Computed values

formula & symmetry & case & functional & result \\
\hline
Sc4ZnS2 & Cmcm, no. 63 & - & GGA-PBEsol & density 3.87 g/cm³; E_hull (compound itself excluded from the hull) 8 meV per atom; DOS(EF) 0.78 per eV per atom \\
monoclinic silver(I) carbonate & - & - & an optimally tuned hybrid (PBE-based, with a spin-orbit correction) & calculated direct–fundamental bandgap difference (optimally tuned hybrid functional) 0.79 eV \\
FeAl2S4 & P-3m1 & - & r²SCAN+rVV10 & density 2.84 g/cm³; E_hull (compound itself excluded from the hull) 50 meV per atom; E_coh 4.54 eV atom⁻¹ \\
Ca5Ni2Sb & I4/mcm & - & r²SCAN & mean atomic volume 27.0 Å³ per atom \\
disodium molybdate (Na2MoO4) & Fd-3m, no. 227 & - & HSE & magnetic moment 0.00 Bohr magnetons per atom \\
TaW7 & P4/mmm & - & optB86b-vdW & magnetic moment 0.00 Bohr magnetons per atom \\
KAuSe2 & P4/mbm, no. 127 & - & r²SCAN+rVV10 & magnetic moment 0.00 Bohr magnetons per atom \\
Ga2Al4O9 & C2/m & - & an optimally tuned hybrid with spin-orbit coupling & calculated bandgap energy 7.02 eV \\
Al2SnTe & I-42d, no. 122 & temperature: 300, mass of: Al, mass: 69.7 & Boltzmann equation in the hybrid HSE06, with Al's mass set to 69.7 & ⟨κl⟩ (300 K, BTE, HSE06, one element assigned a different mass) 11.90 W/(m K); κL along the highest-κL direction with one element's mass modified (BTE, HSE06, 300 K) 12.33 W/(m K); lowest directional κL at 300 K from the HSE06 phonon Boltzmann transport equation with one element's mass modified 11.05 W/(m K); HSE06 BTE anisotropy factor of κ_lat (max/min over directions) at T = 300 K with the mass of one atomic species changed 1.12; average isotopically pure lattice thermal conductivity at 300 K (BTE, HSE06, atomic mass of one element changed) 12.11 W/(m K); phonon ⟨Γ/ω⟩ at 300 K (HSE06, BTE, modified mass for one element) 0.80 % \\
Zr4FePt(1 0 0) surface & I422, no. 97 & - & r²SCAN & WF 2.96 eV \\
LiHfON & I41md, no. 109 & - & r²SCAN & Debye average elastic wave velocity (vm) 3.84 km/s; longitudinal sound velocity along the fastest direction 6.96 km/s; slowest speed of sound in any crystal direction 2.69 km/s; longitudinal acoustic impedance of the polycrystalline aggregate 49.1 MRayl; Cahill's glass limit of the phonon thermal conductivity at 300 K 1.23 W/(m K) \\
Ag2GaBS4(1 1 0) surface & I-4, no. 82 & - & r²SCAN+rVV10 & specific surface energy 0.88 J/m² \\